DFT results

La$_4$CuN [Pmmn]; r2SCAN; interband ε$_2$ at 0.5 eV: 63; interband ε$_2$ at 0.75 eV: 42; interband ε$_2$ at 1 eV: 29; interband ε$_2$ at 1.25 eV: 24; interband ε$_2$ at 1.5 eV: 17; interband ε$_2$ at 2 eV: 14
Hf$_4$ZrPd [P4/mmm]; r2SCAN; interband ε$_2$ at 0.5 eV: 81; interband ε$_2$ at 0.75 eV: 52; interband ε$_2$ at 1 eV: 50; interband ε$_2$ at 1.25 eV: 34; interband ε$_2$ at 1.5 eV: 28; interband ε$_2$ at 2 eV: 20
Nb4NiBi2 [I4/mcm]; r2SCAN; shear modulus G: 56.2 GPa; modulus of elasticity: 145 GPa; Poisson coefficient: 0.29; crystal density: 10.1 g/cm³; K: 110 GPa; universal elastic anisotropy index: 0.20
FeAgZn2 [R-3m]; r2SCAN; E$_{form}$: 0.05 eV atom⁻¹
TiPtIn2 [Cmcm]; r2SCAN; mean Ti Bader volume: 12.7 Å^3; mean Pt Bader volume: 25.2 Å^3; mean In Bader volume: 20.5 Å^3
KMgCl$_2$F [P4/mmm]; r²SCAN shifted to the HSE06 gap; n(0): 1.61; high-frequency dielectric constant ε$_∞$: 2.59; refractive index at 589 nm: 1.62; zero-frequency electronic birefringence Δn(0): 0.056; Δn(589 nm): 0.060; Abbe number V$_d$: 58
SrPd$_2$P$_4$ [Fddd]; r2SCAN; occupation n_4d per Pd atom: 9.2; E$_F$-referenced center of mass of the occupied Pd 4d partial DOS: -3.77 eV; occupation n_3p per P atom: 3.6; E$_F$-referenced center of mass of the occupied P 3p partial DOS: -4.66 eV
Cs$_4$TlBr$_5$ [I4]; r²SCAN + SOC; electronic band gap at the r2SCAN+SOC level: 3.88 eV
Ti$_2$TaIr [P4$_2$/mmc]; r2SCAN; interband ε$_2$ at 0.5 eV: 70; interband ε$_2$ at 0.75 eV: 58; interband ε$_2$ at 1 eV: 38; interband ε$_2$ at 1.25 eV: 36; interband ε$_2$ at 1.5 eV: 41; interband ε$_2$ at 2 eV: 35
Sr$_2$VMoO$_6$ [P4/mmm]; r²SCAN+U; volume per atom: 12.2 Å3/atom
Au$_2$CuIn [I-4m2]; r2SCAN; closest Au–Cu contact distance: 2.84 Å; closest Au–In contact distance: 2.84 Å
C15 ScIr$_2$ [Fd-3m]; r2SCAN; bulk modulus K: 236 GPa
BaCaNiGa [R3m]; r²SCAN+rVV10; K: 20.9 GPa
MgPtSn$_2$ [Cmcm]; r2SCAN; bulk modulus K: 88 GPa
Sr$_3$ZnAs$_3$ [Cmce]; r²SCAN+rVV10; DOS at the Fermi level: 0.64 per eV per atom
FrAmW$_2$O$_8$ [P-1]; r²SCAN+U; magnetic moment per atom: 0.50 μB/atom